strontium lanthanum scandium oxide SrLa2Sc2O7 (space group I4/mmm, no. 139), (101) surface, another cut of the same face by r2SCAN => specific surface energy 1.04 J/m^2
ZnGa2Ge3Te2 (211) (space group C2, no. 5) by r2SCAN => specific surface energy 0.59 J/m^2
InSb2Se (111) (space group P4/mmm, no. 123) by r2SCAN+rVV10 => specific surface energy 0.43 J/m^2
ordered Cd0.2Zn0.8O (53-2) (space group Cc, no. 9) by r2SCAN => specific surface energy 1.10 J/m^2
NbMoB (space group Cmcm), (010) surface by r2SCAN => specific surface energy 3.46 J/m^2
copper gold germanide Cu9Au2Ge (space group P4/mmm, no. 123), (100) surface by r2SCAN => specific surface energy 1.47 J/m^2
calcium beryllium phosphide Ca2BeP2 (space group Cmc2_1, no. 36), (001) surface by r2SCAN (remark: may be polar) => specific surface energy 0.94 J/m^2
ordered Hg0.2Cd0.8S (11-26) (space group R3m, no. 160) by r2SCAN (remark: perhaps lowered by a distortion) => specific surface energy 0.57 J/m^2
Cu2CdGeTe4 (001) (space group I-42m, no. 121) by r2SCAN+rVV10 => specific surface energy 0.45 J/m^2
ZrNb2Al4 intermetallic (space group I4/mmm, no. 139), (101) surface by r2SCAN => specific surface energy 1.96 J/m^2
defect chalcopyrite CdGa2Te4 (101) (space group I-4, no. 82) by r2SCAN+rVV10 => specific surface energy 0.48 J/m^2
Nb3SnH (space group Ama2), (102) surface by r2SCAN => specific surface energy 2.07 J/m^2
TcFe4 intermetallic (space group Fmmm, no. 69), (012) surface by r2SCAN => specific surface energy 2.63 J/m^2
Cs3TlBi2 intermetallic (space group Ibam, no. 72), (110) surface by r2SCAN+rVV10 => specific surface energy 0.24 J/m^2
Au2AlBO4 (114) (space group I-4, no. 82) by r2SCAN (remark: perhaps lowered by a distortion) => specific surface energy 0.36 J/m^2
Y2CoSn6 intermetallic (space group Cmmm, no. 65), (150) surface, NM calculation by r2SCAN => specific surface energy 0.92 J/m^2
ordered Mg0.1875Hg0.0625Zn0.75Te (114) (space group I-4m2, no. 119) by r2SCAN => specific surface energy 0.31 J/m^2
defect chalcopyrite HgAl2Se4 (102) (space group I-4, no. 82) by r2SCAN+rVV10 => specific surface energy 0.65 J/m^2
scandium telluride ScTe2 (space group Pnma, no. 62), (101) surface by r2SCAN+rVV10 => specific surface energy 0.43 J/m^2
L12 LuPt3 (221) (space group Pm-3m, no. 221) by r2SCAN => specific surface energy 2.03 J/m^2
RbK2SmV2O8 (01-12) (space group P-3m1, no. 164) by r2SCAN => specific surface energy 0.52 J/m^2
titanium vanadium carbide Ti2V3C4 (space group C2/m, no. 12), (001) surface by r2SCAN => specific surface energy 2.38 J/m^2
Hg2CdTeSe2 (110) (space group Cmc2_1, no. 36) by r2SCAN+rVV10 => specific surface energy 0.29 J/m^2
ordered Ba0.5Sr0.5AuBi (01-11) (space group P-3m1, no. 164) by r2SCAN+rVV10 => specific surface energy 0.70 J/m^2